Computed values

Formula	Case	Method	Remark	Result
non-crystalline SiO2 with 4.1 surface OH groups per square nanometer	reaction O-H* + GeCl4 → O-GeCl3* + HCl, 1.45 nm² slab cell, gas phase at 10 Pa	transition-state theory on r²SCAN+rVV10	this method missed its lab check on sticking probabilities; a higher saddle may lie on the way; one patch of a glass that a learned potential made; the adsorbed and transition states count from slightly different forms of the surface; the slab has a lower form	k_B T² d ln k/dT for the reaction from the adsorbed state at 250 °C 0.88 eV; log10 of the pre-exponential factor for the reaction from the adsorbed state in s⁻¹ at 250 °C 11.5; log10 of the surface reaction rate constant relative to the adsorbed state, k in s⁻¹, T = 250 °C 3.1
non-crystalline HfO2 with 6.7 surface OH groups per square nanometer	reaction Hf(NEtMe)4 → HfC12H32N4(H)* (in which the surface's O-H bond parts, with what it took from the surface in brackets; Hf(NEtMe)4 = tetrakis(ethylmethylamido)hafnium) at a full inhibitor layer of (dimethylamino)trimethylsilane (bound by SiMe3(NMe2) + H* → SiC3H9* + C2H7N; 2.5 per nm²), 1.19 nm² slab cell, gas phase at 10 Pa	transition-state theory on rev-vdW-DF2//r²SCAN+rVV10	not checked against measurements; an unconfirmed saddle; one patch of a glass that a learned potential made; with estimated vibrations	k_B T² d ln k/dT for the reaction from the adsorbed state at 250 °C 0.68 eV; log10 of the surface reaction rate constant relative to the adsorbed state, k in s⁻¹, T = 250 °C 6.0; log10(r_fwd / s⁻¹) per site at 250 °C, reverse reaction neglected -3.9
hydroxylated (-111) surface of monoclinic ZrO2, with 4.5 bridging OH groups per nm²	reaction [C4H11O3P]* + Ru(tmm)(CO)3 → [C4H11O3P]Ru(tmm)(CO)2* + CO (Ru(tmm)(CO)3 = tricarbonyl(trimethylenemethane)ruthenium) at a full inhibitor layer of butylphosphonic acid (bound by BuPO3H2 + OH* → PC4H10O3* + H2O; 4.5 per nm²), less one molecule per cell,, 1.33 nm² slab cell, gas phase at 10 Pa	transition-state theory on ωB97M-V//r²SCAN+rVV10	not checked against measurements; from a constrained structure, not a true saddle; the reference layer relaxed to a lower form; with estimated vibrations	k_B T² d ln k/dT for the reaction from the adsorbed state at 250 °C 2.34 eV; log10 of the surface reaction rate constant relative to the adsorbed state, k in s⁻¹, T = 250 °C -9.3; log10(k_rev/s⁻¹) at 250 °C 4.6; log10 of the reaction probability per surface collision at 250 °C -21.5
clean Cu(111) surface	reaction SiMe2(C2H4CF3)(NMe2) → C7H15F3NSi* + H* (by C-H scission; SiMe2(C2H4CF3)(NMe2) = (dimethylamino)dimethyl(3,3,3-trifluoropropyl)silane), 0.88 nm² slab cell, gas phase at 10 Pa	transition-state theory on r²SCAN+rVV10	this method missed its lab check on sticking probabilities; crowded by its periodic images	k_B T² d ln k/dT for the reaction from the adsorbed state at 250 °C 0.89 eV; log10 of the pre-exponential factor for the reaction from the adsorbed state in s⁻¹ at 250 °C 13.4; log10 of the surface reaction rate constant relative to the adsorbed state, k in s⁻¹, T = 250 °C 4.8; log10(k_rev/s⁻¹) at 250 °C 10.4; log10 of the reaction probability per surface collision at 250 °C -4.2
bare W(110)	reaction HfCl4 → HfCl3* + Cl* at a full inhibitor layer of benzotriazole (bound by benzotriazole → C6H5N3*; 2.0 per nm²), less one molecule per cell,, 1.48 nm² cell, gas at 10 Pa	transition-state theory on r²SCAN+rVV10	not checked against measurements; with estimated vibrations	k_B T² d ln k/dT for the reaction from the adsorbed state at 250 °C 0.50 eV; log10 of the pre-exponential factor for the reaction from the adsorbed state in s⁻¹ at 250 °C 13.1; log10 of the surface reaction rate constant relative to the adsorbed state, k in s⁻¹, T = 250 °C 8.3; log10(k_rev/s⁻¹) at 250 °C 12.1; log10(r_fwd / s⁻¹) per site at 250 °C, reverse reaction neglected 4.1
clean Ru(0001) surface	reaction Ru(tmm)(CO)3 → Ru(tmm)(CO)2* + CO* (Ru(tmm)(CO)3 = tricarbonyl(trimethylenemethane)ruthenium) at a full inhibitor layer of C6H6 (bound by C6H6 → C6H6*; 2.5 per nm²), less one molecule per cell,, 1.57 nm² slab cell, gas phase at 10 Pa	transition-state theory on rev-vdW-DF2//r²SCAN+rVV10	not checked against measurements; with estimated vibrations	k_B T² d ln k/dT for the reaction from the adsorbed state at 250 °C 0.12 eV; log10 of the surface reaction rate constant relative to the adsorbed state, k in s⁻¹, T = 250 °C 12.0; log10(k_rev/s⁻¹) at 250 °C 8.6; log10(r_fwd / s⁻¹) per site at 250 °C, reverse reaction neglected 4.2
OH- and NH-terminated β-Si3N4(0001) (6.0 OH/nm², 6.0 NH/nm²)	reaction O-H* + RuCp2 → O-Ru(C5H5)* + CpH (RuCp2 = bis(cyclopentadienyl)ruthenium), 1.50 nm² slab cell, gas phase at 10 Pa	transition-state theory on ωB97M-V//r²SCAN+rVV10	r2SCAN+rVV10 missed its lab check on sticking probabilities; the slab has a lower form	k_B T² d ln k/dT for the reaction from the adsorbed state at 250 °C 2.13 eV; log10 of the surface reaction rate constant relative to the adsorbed state, k in s⁻¹, T = 250 °C -7.9; log10(k_rev/s⁻¹) at 250 °C 7.0; log10 of the reaction probability per surface collision at 250 °C -19.4
non-crystalline Ta2O5 with 4.7 surface OH groups per square nanometer	reaction O-H* + HfCl4 → O-HfCl3* + HCl at a full inhibitor layer of bis(dimethylamino)dimethylsilane (bound by SiMe2(NMe2)2 + H* → SiC4H12N* + C2H7N; 3.1 per nm²), 1.27 nm² slab cell, gas phase at 10 Pa	transition-state theory on ωB97M-V//r²SCAN+rVV10	not checked against measurements; an unconfirmed saddle; one patch of a glass that a learned potential made; the slab has a lower form; with estimated vibrations	k_B T² d ln k/dT for the reaction from the adsorbed state at 250 °C 0.93 eV; log10 of the surface reaction rate constant relative to the adsorbed state, k in s⁻¹, T = 250 °C 1.8; log10 of the reaction probability per surface collision at 250 °C -11.1
non-crystalline Al2O3 with 7.2 surface OH groups per square nanometer	reaction O-H* + AlMe2(OiPr) → O-AlMe(OiPr)* + CH4 (AlMe2(OiPr) = isopropoxodimethylaluminium) at a full inhibitor layer of bis(dimethylamino)dimethylsilane (bound by SiMe2(NMe2)2 + H* → SiC4H12N* + C2H7N; 1.8 per nm²), less one molecule per cell,, 1.11 nm² slab cell, gas phase at 10 Pa	transition-state theory on r²SCAN+rVV10	not checked against measurements; one patch of a glass that a learned potential made; the slab has a lower form; with estimated vibrations	k_B T² d ln k/dT for the reaction from the adsorbed state at 250 °C 0.54 eV; log10 of the pre-exponential factor for the reaction from the adsorbed state in s⁻¹ at 250 °C 13.9; log10 of the surface reaction rate constant relative to the adsorbed state, k in s⁻¹, T = 250 °C 8.8; log10(k_rev/s⁻¹) at 250 °C -0.7; log10 of the reaction probability per surface collision at 250 °C 0.0
amorphous MoO3 with an OH density of 4.1 nm⁻², as a model of native Mo oxide	reaction O-H* + HfCl4 → O-HfCl3* + HCl at a full inhibitor layer of (dimethylamino)trimethylsilane (bound by SiMe3(NMe2) + H* → SiC3H9* + C2H7N; 2.7 per nm²), 1.46 nm² slab cell, gas phase at 10 Pa	transition-state theory on optB88-vdW//r²SCAN+rVV10	not checked against measurements; a surface atom is drawn up, over an unknown barrier; from a constrained structure, not a true saddle; one patch of a glass that a learned potential made; the products lie above the transition state; with estimated vibrations	k_B T² d ln k/dT for the reaction from the adsorbed state at 250 °C 0.55 eV; log10 of the surface reaction rate constant relative to the adsorbed state, k in s⁻¹, T = 250 °C 7.8; log10 of the reaction probability per surface collision at 250 °C -2.6
amorphous WO3 with 4.1 OH per nm² (a model of tungsten's native oxide)	reaction O-H* + MoO2Cl2 → O-MoO2Cl* + HCl, 1.46 nm² cell, gas at 10 Pa	transition-state theory on r²SCAN+rVV10	this method missed its lab check on sticking probabilities; a lower path may exist; one patch of a glass that a learned potential made; other bonds change too	k_B T² d ln k/dT for the reaction from the adsorbed state at 250 °C 0.37 eV; log10 of the pre-exponential factor for the reaction from the adsorbed state in s⁻¹ at 250 °C 12.0; log10 of the surface reaction rate constant relative to the adsorbed state, k in s⁻¹, T = 250 °C 8.5; log10(k_rev/s⁻¹) at 250 °C 11.1; log10 of the reaction probability per surface collision at 250 °C -2.3
4H-SiC(0001), with one H on each top Si atom	reaction Si-H* + SiMe3(NMe2) → Si-SiMe3* + HNMe2 (SiMe3(NMe2) = (dimethylamino)trimethylsilane), 0.98 nm² cell, gas at 10 Pa	transition-state theory on ωB97M-V//r²SCAN+rVV10	r2SCAN+rVV10 missed its lab check on sticking probabilities; on the hexagonally stacked one of this polytype's two terraces	k_B T² d ln k/dT for the reaction from the adsorbed state at 250 °C 3.04 eV; log10 of the surface reaction rate constant relative to the adsorbed state, k in s⁻¹, T = 250 °C -19.4; log10(k_rev/s⁻¹) at 250 °C -8.3; log10 of the reaction probability per surface collision at 250 °C -31.9
bare Mo(110)	reaction C3H9Si* + H2 → C3H10Si + H* at a full inhibitor layer of chlorotrimethylsilane (bound by SiMe3Cl → SiC3H9* + Cl*; 2.0 per nm²), 1.54 nm² cell, gas at 10 Pa	transition-state theory on optB88-vdW//r²SCAN+rVV10	r2SCAN+rVV10 missed its lab check on layers' densities and losses; a barrierless path may exist; the products lie above the transition state; the saddle covers only an earlier part of the step	k_B T² d ln k/dT for the reaction from the adsorbed state at 250 °C 0.21 eV; log10 of the surface reaction rate constant relative to the adsorbed state, k in s⁻¹, T = 250 °C 9.3; log10 of the reaction probability per surface collision at 250 °C -3.8
bare TiN(100)	reaction MoOF4 → MoOF3* + F* at a full inhibitor layer of butanethiol (bound by BuSH → C4H9S* + ½ H2; 5.6 per nm²), 1.78 nm² cell, gas at 10 Pa	transition-state theory on rev-vdW-DF2//r²SCAN+rVV10	not checked against measurements; from a constrained structure, not a true saddle; its electronic state is in doubt; other bonds change too; the adsorbed precursor is ionized, so this holds only at about one per cell; the inhibitors move aside, over an unknown barrier; the reference layer relaxed to a lower form; the top may be a constrained point on the way into the layer; with estimated vibrations	k_B T² d ln k/dT for the reaction from the adsorbed state at 400 °C 1.55 eV; log10 of the surface reaction rate constant relative to the adsorbed state, k in s⁻¹, T = 400 °C 0.6
model native oxide of Cu: Cu2O(100), bridging OH coverage 5.6 per nm²	reaction C6H11O* + H2 → C6H12O + H* at a full inhibitor layer of 3-hexyne (bound by hexyne + H* → C6H11*; 2.8 per nm²), 1.43 nm² slab cell, gas phase at 10 Pa	transition-state theory on r²SCAN+rVV10	this method missed its lab check on layers' densities and losses; an unconfirmed saddle; with estimated vibrations	k_B T² d ln k/dT for the reaction from the adsorbed state at 250 °C 0.98 eV; log10 of the pre-exponential factor for the reaction from the adsorbed state in s⁻¹ at 250 °C 11.8; log10 of the surface reaction rate constant relative to the adsorbed state, k in s⁻¹, T = 250 °C 2.4; log10 of the reaction probability per surface collision at 250 °C -11.3